| compound | space group | functional | result |
|---|---|---|---|
| monoclinic InZn2TeO6 | #15 | DFT (r2SCAN) | conduction-band density-of-states effective mass 3.2 m_0; conduction-band effective DOS at room temperature 1.4e+20 per cm³; separation between the lowest conduction band and the next one of the same spin 2.27 eV; m_h* 3.4 m_0; valence band DOS mass 5.8 m_0; hole effective density of states (Nv) at room temperature 3.5e+20 per cm³ |
| orthorhombic InAgTeSe | #24 | r2SCAN+rVV10 | conduction-band density-of-states effective mass 0.067 m_0; conduction-band effective DOS at room temperature 4.3e+17 per cm³; splitting between the lowest and second-lowest conduction bands 1.97 eV; m_h* 0.62 m_0; valence band DOS mass 0.84 m_0; hole effective density of states (Nv) at room temperature 1.9e+19 per cm³ |
| CsTlO | C2/m | r2SCAN+rVV10 | conduction-band density-of-states effective mass 0.65 m_0; conduction-band effective DOS at room temperature 1.3e+19 per cm³; splitting between the lowest and second-lowest conduction bands 1.05 eV; m_h* 1.5 m_0; valence band DOS mass 4.6 m_0; hole effective density of states (Nv) at room temperature 2.5e+20 per cm³ |
| orthorhombic RuFeBa4O8 | #65 | r2SCAN+U | conduction-band density-of-states effective mass 7.4 m_0; conduction-band effective DOS at room temperature 5e+20 per cm³; separation between the lowest conduction band and the next one of the same spin 0.18 eV; m_h* 5.8 m_0; valence band DOS mass 6.5 m_0; hole effective density of states (Nv) at room temperature 4.2e+20 per cm³ |
| triclinic C10H9BrN2O3 | #2 | r2SCAN+rVV10 | conduction-band density-of-states effective mass 9.3 m_0; conduction-band effective DOS at room temperature 7.1e+20 per cm³; splitting between the lowest and second-lowest conduction bands 0.01 eV; m_h* 3.3 m_0; valence band DOS mass 5.9 m_0; hole effective density of states (Nv) at room temperature 3.6e+20 per cm³ |
| rhombohedral AgSr2N | #166 | r2SCAN+rVV10 | conduction-band density-of-states effective mass 0.20 m_0; conduction-band effective DOS at room temperature 2.3e+18 per cm³; splitting between the lowest and second-lowest conduction bands 4.07 eV; m_h* 0.68 m_0; valence band DOS mass 3.2 m_0; hole effective density of states (Nv) at room temperature 1.4e+20 per cm³ |
| triclinic C18H16N2O2 | #2 | r2SCAN+rVV10 | conduction-band density-of-states effective mass 10 m_0; conduction-band effective DOS at room temperature 8.5e+20 per cm³; splitting between the lowest and second-lowest conduction bands 0.00 eV; m_h* 20 m_0; valence band DOS mass 12 m_0; hole effective density of states (Nv) at room temperature 1e+21 per cm³ |
| monoclinic HfHo2Cs2Te6 | #12 | r2SCAN+rVV10 | conduction-band density-of-states effective mass 0.93 m_0; conduction-band effective DOS at room temperature 2.2e+19 per cm³; splitting between the lowest and second-lowest conduction bands 0.23 eV; m_h* 0.46 m_0; valence band DOS mass 1.2 m_0; hole effective density of states (Nv) at room temperature 3.2e+19 per cm³ |
| cubic MnCaCs2Cl6 | #225 | r2SCAN+U+rVV10 | conduction-band density-of-states effective mass 6.8 m_0; conduction-band effective DOS at room temperature 4.4e+20 per cm³; separation between the lowest conduction band and the next one of the same spin 0.00 eV; m_h* 12 m_0; valence band DOS mass 17 m_0; hole effective density of states (Nv) at room temperature 1.7e+21 per cm³ |
| orthorhombic Al2AgOCl5 | #61 | DFT (r2SCAN) | conduction-band density-of-states effective mass 0.50 m_0; conduction-band effective DOS at room temperature 8.9e+18 per cm³; splitting between the lowest and second-lowest conduction bands 0.64 eV; m_h* 4.9 m_0; valence band DOS mass 7.0 m_0; hole effective density of states (Nv) at room temperature 4.6e+20 per cm³ |
| PrRhO3 | Pnma | DFT (r2SCAN) | conduction-band density-of-states effective mass 5.3 m_0; conduction-band effective DOS at room temperature 3.1e+20 per cm³; splitting between the lowest and second-lowest conduction bands 0.00 eV; m_h* 2.0 m_0; valence band DOS mass 2.0 m_0; hole effective density of states (Nv) at room temperature 6.9e+19 per cm³ |
| monoclinic C12H13F3N2O4 | #4 | r2SCAN+rVV10 | conduction-band density-of-states effective mass 5.6 m_0; conduction-band effective DOS at room temperature 3.3e+20 per cm³; splitting between the lowest and second-lowest conduction bands 0.01 eV; m_h* 13 m_0; valence band DOS mass 11 m_0; hole effective density of states (Nv) at room temperature 8.9e+20 per cm³ |